DFT results

amorphous InGaZnO4 of low density (5.24 g/cm³), O atom (bonded to 1 In, 1 Ga and 1 Zn; 3.05 Å from the defect) at an O vacancy (charge +2; the missing O was bonded to 2 Ga and 1 Zn; nearest metals Zn at 2.3 Å, Ga at 2.5 Å, Ga at 2.7 Å, In at 3.3 Å and Ga at 3.8 Å) | LAK on r2SCAN geometries (remark: such values missed their lab check; a learned potential made the glass; includes a lasting rearrangement of the glass) | ¹⁷O quadrupolar coupling constant C_Q: 4.70 MHz
a-InGaZnO (In:Ga:Zn = 4:2:3), O atom (bonded to 2 In and 1 Ga; 3.70 Å from the defect) at interstitial H (charge +1; as a hydroxyl; nearest metals Zn at 2.3 Å, In at 2.4 Å, Ga at 2.5 Å, Zn at 2.7 Å and In at 3.0 Å) | r²SCAN (remark: such values missed their lab check; a learned potential made the glass; includes a lasting rearrangement of the glass) | ¹⁷O quadrupolar coupling constant C_Q: 5.98 MHz | electric-field-gradient (EFG) asymmetry η: 0.18